Computed values

* NiRh2Ir [I4/mmm], 193Ir Mössbauer spectrum: r²SCAN δ(Ir) relative to metallic Ir 0.72 mm/s